First-principles data

- h-boron nitride, Be atom occupying a B lattice site complexed with antisite B on the N sublattice, at the measured lattice, charge 0, spin 1/2, about Cs symmetry, nucleus: B with 2 B at 1.59 Å, part of the defect and with the most spin: r2SCAN on HSE06 geometries (remark: in a test radical the isotropic part was over 25% off the all-electron value) isotropic ¹¹B hyperfine coupling constant 103 MHz, dipolar hyperfine coupling T of ¹¹B (A∥ = a_iso + 2T) 35.2 MHz